Computed values

r2SCAN on HSE06 geometries run on 3C-SiC in F-43m, interstitial Si, 3C polytype, charge +2, spin 1, about C3v symmetry, nucleus: Si with 4 C at 1.83 Å and 6 Si at 2.38 to 2.40 Å, part of the defect and with the most spin (remark: the ground state is unsure; the cell is far too small for this state; the isotropic part lacks core polarization) finished: Fermi-contact hyperfine coupling a for silicon-29 = -3.15 MHz, anisotropic part b of the silicon-29 hyperfine interaction (where A∥ = a + 2b) = 1.17 MHz